Formula & Space group & Theory & Result \\
\hline
K3SeF & Pm-3m & HSE06, on r²SCAN's cells & pressure coefficient of the HSE06 band gap 170.8 meV per GPa \\
NaBaBi & No. 62 & PBE & ΔHf -0.78 eV/atom \\
MgZrN2 & No. 122 & r²SCAN & ΔHf -1.42 eV/atom \\
V4Mo2O13 & No. 12 & r²SCAN & ΔHf -2.40 eV/atom \\